* a-InGaZnO₄ (low density, 5.53 g/cc), O atom (bonded to 1 In, 1 Ga and 2 Zn at 1.91 to 2.24 Å), undefected host, quenched structure no. 2: r²SCAN (remark: such values missed their lab check; a learned potential made the glass) quadrupole coupling C_Q of ¹⁷O -1.94 MHz, field-gradient asymmetry η 0.55